With r2SCAN, we obtain for a free-standing 3.95 nm thick (110) film of Ir (iridium) (Fm-3m) (thickness of 29 atomic planes) (remark: not checked against measurements) a formation energy per atom relative to the parent bulk crystal at 0 K of 0.141 eV atom⁻¹ and an energy relative to bulk, normalised to the nominal surface area (T = 0 K) of 3.12 J/m2.